B3 beryllium telluride, face: (1 0 0), rich: Te; r2SCAN+rVV10; surface formation energy of the most stable termination of the (100) facet at the upper limit of the tellurium chemical potential 0.37 J m-2